First-principles data

InCoF6 (No. 148) by DFT (r2SCAN) (remark: doubtful: the cell's symmetry or starting geometry may have kept it from a lower structure) → degree of spin polarisation around EF -99.97 %
CrPd9Au2 (No. 123), In on the Au site, 1 in every 4 substituted by hybrid DFT (HSE06) (remark: not the ground state) → degree of spin polarisation around EF -4.14 %, max. atomic spin moment ms 3.517 Bohr magnetons
LaMn2SiN (Cmcm), (100) surface, 3.8 Å film by hybrid DFT (HSE06) (remark: not the ground state; doubtful) → degree of spin polarisation around EF 7.93 %
MgV2O4 (R3m), neutral Mg vacancy (4-fold site), 28-atom cell by hybrid DFT (HSE06) → degree of spin polarisation around EF 100 %, total spin moment per cell 14 Bohr magnetons, max. atomic spin moment ms 1.627 Bohr magnetons
VPt2S4Te2 (No. 2), neutral missing Pt atom, 36-atom supercell by r2SCAN+D3(BJ) (remark: doubtful) → degree of spin polarisation around EF 13.66 %, total spin moment per cell 3.942 Bohr magnetons
Rh3Ni4, film with its surfaces parallel to the (001) planes, ~12 Å thick ({100} of the parent cubic lattice), outermost Rh replaced by Ir by DFT (PBEsol) → degree of spin polarisation around EF -19.59 %
Pt5Au (No. 123), Ni on the Pt site (site 3 of 3), 5% Ni doping by DFT (PBEsol) → degree of spin polarisation around EF -7.17 %, total spin moment per cell 1.857 Bohr magnetons, max. atomic spin moment ms 0.784 Bohr magnetons
TiBr2I (No. 40) by MS2 (remark: doubtful) → degree of spin polarisation around EF 23.81 %
VSe5, Mo substituting for V in a sheet, 1 in 6 by TM → degree of spin polarisation around EF 11.20 %, total spin moment per cell 5.438 Bohr magnetons, max. atomic spin moment ms 1.115 Bohr magnetons
Sc2ZrCo3 (P-3m1), Ni substituting for Co (next to 4 Sc and 4 Zr), 1 in 18 by DFT (PBEsol) → degree of spin polarisation around EF 9.55 %
ScPdNi2 (No. 123), Au on the Pd site, 1 in every 8 substituted by EV93 (remark: doubtful: the average over energy may be far from the value at the Fermi level itself, and can even change the other way) → degree of spin polarisation around EF -29.52 %
Sr2MgCu3As4 (No. 21), Mn on the Cu site (5-fold site), 1 in every 9 substituted by hybrid DFT (HSE06) (remark: doubtful) → degree of spin polarisation around EF -10.01 %
Mn2Fe3Pt2Ni3 (No. 99), (110) surface, film thickness 3.7 Å by HSEsol (remark: not the ground state; doubtful) → degree of spin polarisation around EF -15.73 %
FePt4Ni3 (No. 139), (100) surface, film thickness 3.8 Å by DFT (r2SCAN) (remark: doubtful) → degree of spin polarisation around EF -59.34 %
La3Cu2BiO8 (No. 99), Cr on the Cu site (site 1 of 2), 1 in every 4 substituted by r2SCAN+rVV10 → degree of spin polarisation around EF 11.30 %, total spin moment per cell 4.272 Bohr magnetons, max. atomic spin moment ms 2.642 Bohr magnetons
CaMnFeSi2 (I-4m2), (100) surface, 7.7 Å film by BLYP (remark: doubtful) → degree of spin polarisation around EF -8.24 %